Within TASK, Sr2CdPSb in Cmc21, #36 is found to have a hole mass (harmonic mean over directions) of 0.454 m_e.

Within PBEsol, MgSiAs2 in Pna21, #33 is found to have a hole mass (harmonic mean over directions) of 0.288 m_e, a shear modulus (Hill average) of 26.60 GPa, a Young's modulus (Hill average) of 69.79 GPa, a Poisson's ratio (Hill average) of 0.312 and a longitudinal speed of sound in a polycrystal of 5.211 km/s.

Within mBEEF, LiMgTlF4 in I4mm is found to have a hole mass (harmonic mean over directions) of 1.569 m_e.

Within r2SCAN, NaAgCdSnO4 in I-4, #82 is found to have a hole mass (harmonic mean over directions) of 2.896 m_e.

Within PBEsol, K4CdAs2 in R-3m, #166 (pressurized to 6 GPa) (remark: doubtful) is found to have a hole mass (harmonic mean over directions) of 1.941 m_e.

Within mTASK, ordered Cs1.5K0.5Mo0.5W0.5O4 in P3m1, #156 (remark: doubtful) is found to have a hole mass (harmonic mean over directions) of 6.483 m_e.

Ga2BP3 in P3m1 was studied in LDA (VWN), where its hole mass (harmonic mean over directions) equals 0.234 m_e.

Within PBEsol, ordered KMg0.5Cd0.5P in P-4m2, #115 (remark: doubtful) is found to have a hole mass (harmonic mean over directions) of 0.567 m_e.

ordered ZnGe0.5Si0.5N2 in Pm, #6 was studied in optB88-vdW (remark: doubtful), where its hole mass (harmonic mean over directions) equals 1.181 m_e.

Within r2SCAN, ordered Cs0.5Rb1.5TlAgTe2 in Pm, #6 is found to have a hole mass (harmonic mean over directions) of 0.986 m_e.

Within TASK, AgMg2GaSe4 in I-42m, #121 (remark: doubtful) is found to have a hole mass (harmonic mean over directions) of 0.921 m_e.

LuSbI6 in C2 was studied in rVV10, where its hole mass (harmonic mean over directions) equals 0.869 m_e, its shear modulus (Hill average) equals 7.59 GPa, its Young's modulus (Hill average) equals 19.36 GPa and its Poisson's ratio (Hill average) equals 0.276.

Within GLLB-SC, ordered Cd0.75Zn0.25Se0.75Te0.25 in Cm, #8 is found to have a hole mass (harmonic mean over directions) of 0.262 m_e.

Within LDA, BeCd2Se3 in Cc, #9 is found to have a hole mass (harmonic mean over directions) of 0.315 m_e.

Within PBEsol+D3, CaMgSe2 in P4/mmm, #123 is found to have a hole mass (harmonic mean over directions) of 0.318 m_e.

Ruddlesden–Popper Cs3Cd2Cl7 was studied in r2SCAN (remark: doubtful), where its hole mass (harmonic mean over directions) equals 1.119 m_e.

Within r2SCAN, BaSrS2O6 in R-3 (remark: doubtful: two programs disagree under PBEsol) is found to have a hole mass (harmonic mean over directions) of 4.457 m_e.

BeHg3Te3S in R3m, #160 was studied in optB88-vdW (remark: doubtful: the gap is so narrow that the bands may be inverted), where its hole mass (harmonic mean over directions) equals 0.089 m_e.

Within LDA, AgGeP in R3m is found to have a hole mass (harmonic mean over directions) of 0.264 m_e.

Within r2SCAN, ordered MgPbSe1.5Te0.5 in Cm, #8 is found to have a hole mass (harmonic mean over directions) of 0.376 m_e.

Ag2TeI6 in R-3 was studied in TM, where its hole mass (harmonic mean over directions) equals 0.801 m_e.

Within SG4, CuScSe2 in I-42d (remark: doubtful) is found to have a hole mass (harmonic mean over directions) of 1.467 m_e.

Within WC, Ca3Zn3BiAs2H3 in R3 is found to have a hole mass (harmonic mean over directions) of 0.320 m_e.

SiSbH in P3m1 was studied in r2SCAN+rVV10, where its hole mass (harmonic mean over directions) equals 0.215 m_e.

CsKSe in F-43m, #216 was studied in TASK (remark: doubtful), where its hole mass (harmonic mean over directions) equals 2.946 m_e.

Within r2SCAN, KMg4SbBi2 in P4/mmm, #123 is found to have a hole mass (harmonic mean over directions) of 0.406 m_e.

Within TM, PtSO4 in I-4, #82 (remark: doubtful) is found to have a hole mass (harmonic mean over directions) of 2.280 m_e.

Ag2ZnSiTe4 in I-42m, #121 was studied in r2SCAN, where its hole mass (harmonic mean over directions) equals 0.187 m_e.

Within r2SCAN, MgCd2ZnS4 in P-42m is found to have a hole mass (harmonic mean over directions) of 0.472 m_e.

Within r2SCAN, Al5As3Sb2 in Imm2 is found to have a hole mass (harmonic mean over directions) of 0.313 m_e.

Ba2ScO3Cl in P4/nmm, #129 was studied in r2SCAN, where its hole mass (harmonic mean over directions) equals 2.246 m_e.

Within optB88-vdW, Ba2GaTaO6 in Fm-3m, #225 (remark: doubtful) is found to have a hole mass (harmonic mean over directions) of 1.325 m_e.